Crystal & Symmetry & Method & Bulk elastic modulus [GPa] \\
\hline
perovskite CrO₃Tl & - & r²SCAN+U & 196 \\
CrNi₃₁ & I4/mmm, No. 139 & r2SCAN & 213 \\
NbO₈Rb₃ & I4̄2m, No. 121 & r2SCAN & 34 \\
Al₃Hf₂ & Fdd2, No. 43 & r2SCAN & 122 \\
Ga₅La₃O₁₂ & Ia3̄d, No. 230 & r2SCAN & 161 \\
Mn₂Si & P6₃/mmc, No. 194 & r2SCAN & 153 \\
ordered MgSe₀.₇₅S₀.₂₅ & Pmm2, No. 25 & r²SCAN+rVV10 & 53 \\
As₄Ga₂Sr₃ & C2/c, No. 15 & r2SCAN & 48 \\
Hf2ZrSb & I-4 & r2SCAN & 118 \\
AlNOZn & Pca2₁, No. 29 & r²SCAN+rVV10 & 180 \\
Al₇Ba₂Si & P4mm, No. 99 & r2SCAN & 56 \\
AgCd₂ & Fm3̄m, No. 225 & r2SCAN & 59 \\
Co₃Si₂Sn & P1, No. 1 & r2SCAN & 144 \\
AgAs₁₆In₁₅ & I4̄3m, No. 217 & r²SCAN+rVV10 & 60 \\
Ga₅O₁₂Sc₃ & Ia3̄d, No. 230 & r2SCAN & 181 \\
MgHg2Cd2Se5 & C2 & r²SCAN+rVV10 & 53 \\
SnGe3 & P-4m2 & r²SCAN+rVV10 & 63 \\
GaRb₃Se₃ & C2/m, No. 12 & r²SCAN+rVV10 & 19 \\
parkerite-type Bi₂Pd₃Se₂ & - & r2SCAN & 59 \\
Ba₄Pd₃ & I4̄3d, No. 220 & r2SCAN & 27 \\
CdN₂Ti₃ & P6₃/mmc, No. 194 & r2SCAN & 166 \\
GdAg3Br6 & C2 & r²SCAN+rVV10 & 24 \\
NiAs-type ZrTe & P63/mmc & r²SCAN+rVV10 & 103 \\
MoO₆Y₂ & P2₁2₁2₁, No. 19 & r²SCAN+U & 137 \\
B₆CeCr₂ & Immm, No. 71 & r2SCAN & 249 \\
Rb2Zn3GeAs4 & C222 & r2SCAN & 32 \\
Ba3La2(CO3)5F2 & C2/m & r2SCAN & 73 \\
GaMo₂₄Si₇ & Im3̄, No. 204 & r2SCAN & 263 \\
Th2OsSi2 & C2/m & r²SCAN+rVV10 & 111 \\
SiTi₈ & C2/m, No. 12 & PBEsol & 127 \\
Pb₇Sn₈Te₁₆Zr & C2/m, No. 12 & r²SCAN+rVV10 & 43 \\
Mg₁₅Si & P6̄m2, No. 187 & r2SCAN & 42 \\